Ca3Mn3SiGe2 (P63/mmc) by PBE -> total magnetic moment per atom 0.00 μB per atom